Simulation summary

With r²SCAN, we obtain for α-Sr2VO4 a net magnetic moment μ of 0.14 μ_B/atom.

With PBEsol, we obtain for a neutral Cu interstitial in Pb5S4Se [C2/m] (30-atom cell, from the pure elements) a ΔEf of 1.27 eV.

With PBE, we obtain for intermetallic CoNiCu(010) [Imm2] (d_slab = 5.4 Å) a calculated VBM–CBM gap of 0.00 eV.

Calculations on ZrSeTe [P3m1] with r²SCAN yield a N(E) within ~0.2 eV of EF of 0.183 states/eV per atom and a mean magnitude of the group velocity on the Fermi surface of 3.981 10⁵ m/s.

Calculations on a neutral As-site vacancy (V_As) in Nb2CAs MAX phase (32-atom supercell, referenced to the pure elements) with PET-OMat-S (machine-learned potential) yield a ΔEf of 1.81 eV.

With PBE+D3, we obtain for neutral interstitial O (O_i) in MgCd2Zn3O6 (magnesium cadmium zinc oxide) [Cm] (36-atom supercell, referenced to the pure elements) (remark: doubtful: it includes the strain energy of another functional's geometry) a ΔEf of 0.89 eV.

Calculations on a neutral Mg-site vacancy (V_Mg) in intermetallic MgCuSn [F-43m] (24-atom supercell, referenced to the pure elements) with PBEsol (remark: doubtful) yield a ΔEf of 1.87 eV.

With PBE, we obtain for B2 RuTi(110) [Pm-3m] (d_slab = 13.1 Å) a work function φ of 4.41 eV.

With SevenNet-l3i5+D3(BJ) (machine-learned potential), we obtain for neutral Sn on the Cd site (Sn_Cd) in CdSnO3 (cadmium tin oxide) [C2/m] (30-atom supercell, referenced to the pure elements) a ΔEf of -0.17 eV.

Calculations on N at the O position (N_O) in rutile-type RuO2 (substitution level 1/16) with PBEsol yield a lattice parameter a of 4.498 angstrom, a c lattice constant of 3.061 angstrom, an average distance from the dopant site to its 3 nearest neighbors of 1.886 angstrom and a change in cell volume per atom of 0.344 %.

Calculations on GeAsSe [Pnna] with SevenNet-0+D3(BJ) (machine-learned potential) (remark: doubtful: it relaxed to a cell whose proportions differ from the given one's by over 8%) yield a formation energy from the elements of -0.17 eV atom⁻¹.

With r2SCAN+D3(BJ)-ATM, we obtain for hexagonal ReB2(10-10) (d_slab = 10.1 Å) a work function φ of 4.70 eV.

With MACE-MPA-0 (machine-learned potential), we obtain for TaNbO5 (tantalum niobium oxide) [P21/m] a V/N of 14.4 Å^3/atom.

Calculations on SnSiO4 [Pmmm] with r²SCAN yield a V/N of 10.1 Å^3/atom.

Calculations on the (100) surface of ZrPtSi2 [Pmn21] (6.1 Å film) with PBEsol yield a surface energy γ of 1.44 J/m^2.

With PBEsol, we obtain for FeB-type YNi(010) (d_slab = 6.1 Å) a work function φ of 3.55 eV.